Calculated properties

LAK on r2SCAN geometries gives an O atom (bonded to 1 In and 2 Ga; 2.40 Å from the defect) at interstitial H (charge -1; as a hydroxyl; nearest metals Ga at 2.5 Å, Ga at 2.5 Å, Ga at 2.8 Å, Ga at 2.9 Å and In at 3.0 Å) in amorphous InGaZnO4 (remark: such values missed their lab check; a learned potential made the glass; metals trap two of the electrons, and in HSE06 such forms are almost never as stable as charge +1; includes a lasting rearrangement of the glass) a NQCC C_Q for ¹⁷O of 5.79 MHz.